With HSE06, we obtain for spinel cadmium thiochromite (space group #227) a calculated band gap of 2.0 eV. Experiment gives it an optical gap of 1.6 eV (spinel, 300 K, approximate). With HSE06, we obtain for antimony orthophosphate (space group #129) a calculated band gap of 4.8 eV. Calculations on CsKAg₄Te₂Se (space group #12) with HSE06 yield a calculated band gap of 0.6 eV. Calculations on K₃Mn₅Al₂TiO₁₆ (space group #1) with HSE06 yield a calculated band gap of 2.0 eV. With HSE06, we obtain for molybdenite (moly disulfide) (space group #194) a calculated band gap of 1.4 eV. Calculations on Al3NbO6 (space group P1) (no spin) with r2SCAN yield a calculated band gap of 2.0 eV. With HSE06, we obtain for PdAs2O6 (space group P-31m) a calculated band gap of 3.5 eV. With r2SCAN, we obtain for HfSn₃ intermetallic (space group #221) a calculated band gap of 0.0 eV.